Simulation summary

Crystal; Space group; Theory; Result
tetragonal intermetallic ZrAu4; I4/m; DFT (r2SCAN); elastic tensor component C16 -1.8 GPa
orthorhombic intermetallic Mg14GaBi; Amm2; DFT (r2SCAN); "elastic tensor component C11 73.8 GPa; elastic tensor component C12 25.2 GPa; elastic tensor component C13 25.3 GPa; elastic tensor component C22 69.1 GPa; elastic tensor component C23 29.6 GPa; elastic tensor component C33 68.1 GPa"
Ca4Ru2O9; P21/c; DFT (r2SCAN); elastic tensor component C46 2.5 GPa
Ca2Pd3O8; C2/m; DFT (r2SCAN); "elastic tensor component C11 182 GPa; elastic tensor component C12 82.6 GPa; elastic tensor component C13 93.3 GPa; elastic tensor component C22 220 GPa; elastic tensor component C23 104 GPa; elastic tensor component C33 206 GPa"
Nb3Cu; P4/nmm; DFT (r2SCAN); "elastic tensor component C11 247 GPa; elastic tensor component C12 141 GPa; elastic tensor component C13 126 GPa; elastic tensor component C33 279 GPa; elastic tensor component C44 22.8 GPa; elastic tensor component C66 46.8 GPa"
monoclinic Sr2Co(OH)6; P2_1/c; r2SCAN+U; "elastic tensor component C11 84.8 GPa; elastic tensor component C12 44.4 GPa; elastic tensor component C13 39.5 GPa; elastic tensor component C22 100 GPa; elastic tensor component C23 41.5 GPa; elastic tensor component C33 95.7 GPa"
orthorhombic bismuth indium sulfide (BiIn2S4); Imma; r2SCAN+rVV10; "elastic tensor component C44 13.3 GPa; elastic tensor component C55 6.4 GPa; elastic tensor component C66 9.5 GPa"
La4O3N; Cmmm; DFT (r2SCAN); "elastic tensor component C11 214 GPa; elastic tensor component C12 73.3 GPa; elastic tensor component C13 107 GPa; elastic tensor component C22 254 GPa; elastic tensor component C23 73.8 GPa; elastic tensor component C33 219 GPa"